[DFT (r2SCAN)] underdense amorphous InGaZnO4 of density 5.24 g/cm³, Ga atom (bonded to 5 O; to 4 O without the defect; 2.84 Å from the defect) at an O vacancy (charge +2; the missing O was bonded to 1 In, 1 Ga and 1 Zn; nearest metals In at 2.2 Å, Zn at 2.2 Å, Ga at 2.8 Å, Zn at 3.1 Å and In at 3.5 Å) (remark: such values missed their lab check; a learned potential made the glass; includes a lasting rearrangement of the glass): ⁷¹Ga quadrupolar coupling constant C_Q = -20.6 MHz, EFG tensor asymmetry = 0.34